formula & symmetry & theory & theoretical minimum direct band gap [eV] \\
\hline
Ti2N2O & Cmc21 & DFT-PBE & 2.153 \\